crystal, space group, system, theory, result
cubic HfNbCr4, "F-43m, cubic", "point defect Co(Cr), on 1 of 16 sublattice sites", r²SCAN, lattice constant a 6.968 Å; mean distance from the doped site to its 6 nearest neighbours 2.480 Å; change in volume per atom -0.612 %
tetragonal FePd2Cu, "I4/mmm, tetragonal", -, GGA-PBEsol, lattice constant a 3.879 Å; lattice constant c 7.002 Å; density 10.47 g/cm³; mean distance to the nearest neighbour 2.612 Å; shortest distance between two atoms 2.612 Å
L10 CoPt, P4/mmm, "As substituting for Co, 1 in 16", r²SCAN, lattice constant a 2.695 Å; lattice constant c 3.726 Å; mean distance from the doped site to its 12 nearest neighbours 2.722 Å; change in volume per atom 1.394 %
tetragonal AgZn2MnS4, "I-42m, tetragonal", -, GGA-PBEsol, lattice constant a 5.335 Å; lattice constant c 11.11 Å
orthorhombic Cs3H2F, "Immm, orthorhombic", -, HSE, lattice constant a 4.420 Å; lattice constant b 6.271 Å; lattice constant c 13.32 Å; density 3.774 g/cm³; mean distance to the nearest neighbour 3.097 Å; shortest distance between two atoms 3.057 Å
trigonal Nb2Mo2S3Se5, "P3m1, trigonal", "point defect Te(Se) (site 2 of 5), on 1 of 15 sublattice sites", r2SCAN+rVV10, lattice constant a 3.347 Å; lattice constant c 25.56 Å; mean distance from the doped site to its 3 nearest neighbours 2.719 Å; change in volume per atom 0.997 %
Ti5Si3, P63/mcm, "Nb substituting for Ti (8-fold site), 1 in 20", r²SCAN, lattice constant a 7.460 Å; lattice constant c 5.124 Å; mean distance from the doped site to its 8 nearest neighbours 2.633 Å; change in volume per atom 0.502 %
ZnCrNiO4, Imma, -, r²SCAN, lattice constant a 5.789 Å; lattice constant b 5.835 Å; lattice constant c 8.336 Å
tetragonal Cu2InMnSe4, "I-42m, tetragonal", "point defect Co(Mn), on 1 of 4 sublattice sites", r²SCAN, lattice constant a 5.711 Å; lattice constant c 11.36 Å; mean distance from the doped site to its 4 nearest neighbours 2.393 Å; change in volume per atom -1.009 %
2H-ZnS, -, "point defect Pd(Zn), on 1 of 18 sublattice sites", r²SCAN, lattice constant a 3.796 Å; lattice constant c 6.302 Å; mean distance from the doped site to its 4 nearest neighbours 2.406 Å; change in volume per atom 0.398 %
monoclinic Sr2Pd2In3, "C2/m, monoclinic", -, r²SCAN, lattice constant a 11.19 Å; lattice constant b 4.485 Å; lattice constant c 7.933 Å
orthorhombic TaNb3Mo4, "Pmmm, orthorhombic", "point defect W(Mo) (next to 4 Nb and 4 Ta), on 1 of 16 sublattice sites", r²SCAN, lattice constant a 3.217 Å; lattice constant b 4.555 Å; lattice constant c 9.107 Å; mean distance from the doped site to its 8 nearest neighbours 2.790 Å; change in volume per atom 0.059 %